First-principles data

compound & space group & system & functional & result \\
\hline
Pb4SnSe5 & I4/mmm & +1% biaxial strain in the (001) plane & GFN1-xTB (tight binding) & E(ε) − E(0) 4.262 meV per atom; mean in-plane normal stress in the tension-positive convention 2.715 GPa \\
Sr$_{2}$TiVO$_{6}$ & P4/mmm & - & DFT-PBE & magnetic moment per atom 0.09 μB/atom \\